Simulation summary

Formula; Symmetry; Method; Formation energy per atom [eV atom⁻¹]
ordered Mg₀.₅Zn₀.₅Se; P6̄m2; DFT-PBEsol; -0.81